The point defect Al_i^{0} in aluminum selenide [R3] (40-atom cell) was studied in PBEsol (remark: doubtful), where its total spin magnetic moment of the cell equals 0.496 Bohr magnetons and its largest on-site spin moment equals 0.024 Bohr magnetons.
A neutral N interstitial in wurtzite AlN [P63mc] (under -0.5% of biaxial strain in the (0001) plane, 36-atom cell) was studied in LAK, where its total spin magnetic moment of the cell equals 1 Bohr magnetons and its largest on-site spin moment equals 0.461 Bohr magnetons.
The point defect Bi_Zr in Mg2Zr3O8 (magnesium zirconium oxide) [P63mc] (1 in 6) was studied in PBE (remark: doubtful), where its total spin magnetic moment of the cell equals 0.124 Bohr magnetons and its largest on-site spin moment equals 0.023 Bohr magnetons.
A neutral Ga-on-Se antisite in a sheet of Ga2TeSe (36-atom cell) was studied in PBE, where its total spin magnetic moment of the cell equals 1 Bohr magnetons and its largest on-site spin moment equals 0.105 Bohr magnetons.